Calculated properties

a-SiO₂ slab with 4.1 surface OH per nm², reaction O-H* + SiMe3(OMe) → O-SiMe3* + MeOH (SiMe3(OMe) = methoxytrimethylsilane), lateral cell area: 1.45 nm² / rev-vdW-DF2//r2SCAN+rVV10 (remark: not checked against measurements; one patch of a glass that a learned potential made; the slab has a lower form) / reaction energy before product desorption, relative to the separated reactants: -0.77 eV / reaction energy to the fully separated products, referenced to the separated reactants: -0.35 eV / by-product desorption energy: 0.42 eV
diffusion of the Si self-interstitial along the Σ11 (113)[1-10] symmetric tilt grain boundary in fluorite CoSi2 / DFT-PBEsol (remark: not checked against measurements; may depend on the cell's width) / barrier height for diffusive migration along [11̄0]: 1.11 eV / barrier height for diffusive migration along [332̄]: 1.11 eV
scandium-doped AlN, hexagonal BN-like polymorph with planarity enforced, 25% cation-site doping, -3% biaxial strain relative to the wurtzite phase's (0001) plane, one Al₃₆Sc₁₂N₄₈ SQS cell / DFT-r2SCAN (remark: not checked against measurements) / a lattice parameter: 3.127 Å / lattice constant c: 4.677 Å
reaction Al(N(CH3)2)2(iPr-amd)* → Al(N(CH3)2)(iPr-amd)* + N(CH3)2* on Al/Ni-terminated NiAl(110), iPr-amd: N,N'-diisopropylacetamidinate / harmonic transition-state theory on RPBE//rev-vdW-DF2 (remark: the reactant is unbound in this method, so this means little) / log10 of the forward rate constant in s⁻¹ at 200 °C: 8.0 / log10 of the forward rate constant in s⁻¹ at 300 °C: 8.7 / log10 of the forward rate constant in s⁻¹ at 400 °C: 9.2
wz-AlN:Ca,Hf with 8.33% Ca and 8.33% Hf as percentages of all cation sites, (0001) epitaxial film, +1% biaxial strain, alloy modeled by one Al₄₀Ca₄Hf₄N₄₈ SQS / r2SCAN+rVV10 (remark: not checked against measurements) / κ⊥ (static, perpendicular to c, fixed strain): 8.88 / static dielectric constant along c at fixed strain: 11.25
gas-phase reaction TaCl4(OiPr) → TaHCl4 + Me2CO / r2SCAN-D4//PBE0-D3(BJ) (remark: not checked against measurements) / reaction enthalpy change, ΔH_rxn (298 K): 210.1 kJ mol⁻¹
polar orthorhombic (Pca21) Hf₀.₅Zr₀.₅O₂ with Sr on 3.12% of the cation sites and compensating vacancies on 1.56% of the O sites, (111) thin film under -1% epitaxial strain, equal biaxial, one Zr₁₆Hf₁₅SrO₆₃ SQS supercell, single-domain, Cartesian 1 along the longest lattice vector of the polar cell, 3 along +P with fluorite as the zero of polarization / r2SCAN+rVV10 / clamped-ion piezoelectric constant e33: 0.60 C/m² / e33 (internal-strain contribution): -2.31 C/m² / elastic stiffness coefficient C33, clamped-ion contribution: 436 GPa
amorphous InGaZnO4, O atom (of a hydroxyl; neighbours In at 2.13 Å (which has 5 O), In at 2.19 Å (6 O); H at 0.979 Å; 0.98 Å from the defect) at interstitial H (charge +1; as a hydroxyl; nearest metals Zn at 2.3 Å, In at 2.5 Å, In at 2.6 Å, Ga at 2.8 Å and Zn at 3.0 Å) / HSE06 on r2SCAN geometries (remark: such values missed their lab check; a learned potential made the glass; the sign means little, as η is near 1) / nuclear quadrupole coupling constant C_Q of ¹⁷O: 6.22 MHz / η (EFG): 0.92
Pt substituting for Mo in free-standing monolayer 2H-MoS₂ / DFT-HSE06 (remark: a hybrid suits the metal reservoir poorly; not checked against measurements) / defect formation energy at q = 0 with bulk fcc Pt and bcc Mo reservoirs: 5.09 eV
amorphous In-Ga-Zn oxide (In:Ga:Zn = 2:1:1), O atom (bonded to 3 In at 2.02 to 2.14 Å), defect-free, quenched sample 2 / DFT-r2SCAN (remark: such values missed their lab check; a learned potential made the glass; the sign means little, as η is near 1) / nuclear quadrupole coupling constant C_Q of ¹⁷O: 5.41 MHz / η (EFG): 0.94
a fault with a vector of about [0.67 -0.33 0.16], which began as the Al-rich antiphase boundary on (1 1 1) with displacement vector 1/2[1 -1 1] in CsCl-type IrAl / PBEsol + spin-orbit coupling + Landauer transport (remark: the same calculation in r2SCAN missed its lab check on pure metals' clean boundaries; it slid to another displacement vector as it relaxed; may not be converged) / area-normalized resistance: 7.00 fΩ m² / ⟨R⟩, average electron reflection probability: 68.3 % / area-normalized Landauer conductance: 0.09757 ×10¹⁵ S/m²
the reaction MoO2Br2* → MoOBr2* + O* on Mo(110) precovered with 3.6 Br per nm², 1.12 nm² cell / r2SCAN+rVV10//rev-vdW-DF2 (remark: the same calculation in rev-vdW-DF2 missed its lab check on clean surfaces' barriers; the layer rearranges into a higher form than its reference, and a lower one may exist; it may split as it lands) / transition-state energy relative to the adsorbed reactant: 0.82 eV
tetragonal (P42/nmc) Hf0.5Zr0.5O2 with La on 6.25% of the cation sites and compensating vacancies on 1.56% of the O sites, clamped to the polar phase's (111) plane at +1% biaxial strain, in its own lowest orientation, one quasi-random Hf15Zr15La2O63 cell / r2SCAN+rVV10 (remark: the tetragonal cell is distorted, and is tetragonal only on average) / cell volume per cation: 34.38 Å³ / mean of the two in-plane normal stresses (positive in tension): 1.8 GPa
a shorted capacitor of polar (Pca21) Hf0.5Zr0.5O2 (001) between Mo(110) electrodes, 8 cation planes thick, ordered alloy, bcc Mo strained to fit the film, abrupt single-domain model, polarization counted from cubic fluorite, with Ti in place of all the outermost cations at its top interface, polarized toward the top interface / PBEsol with a finer k-mesh on r2SCAN+rVV10 geometries (remark: the same calculation in HSE06 missed its lab check) / EC − EF at the interface that the polarisation points away from: 1.52 eV / electron Schottky barrier height with polarization pointing toward the interface: 1.71 eV / φBp at the interface where P points from the electrode into the film: 2.54 eV / depth of the valence-band maximum below the electrode Fermi level (P toward the interface): 2.34 eV
hydroxylated (1̄11) surface of monoclinic HfO₂ with 2.3 terminal OH/nm² and 2.3 bridging OH/nm², band of the O-H stretch of OH bonded to two Hf (one mode per cell) at the reacting site before the step O-HfCl3* + H2O → O-HfCl2(OH)* + HCl (earlier: HfCl4 binds at O-H and loses Cl as HCl), lateral cell size 1.3 nm² / r2SCAN+rVV10 / mean bond distance of the stretching bonds: 0.962 Å / Cartesian interatomic force constant along the bond: 48.8 eV/Å²
Ru(0001)-(2×2) with 0.25 ML of O in hcp sites, C atom (bonded to F and 2 C, and to Ru of the surface; one of 2 alike) of intact adsorbed hexafluorobutadiene, 0.99 nm⁻² coverage / RPBE ΔSCF on r2SCAN+rVV10 geometries (remark: not checked against measurements; at best metastable, as a reacted form is lower; a bond of the surface opens) / core-level C 1s binding-energy shift (relative to C bonded to 2 C and F in gaseous C4F6, after adding the adsorbate-free surface's work function): -2.83 eV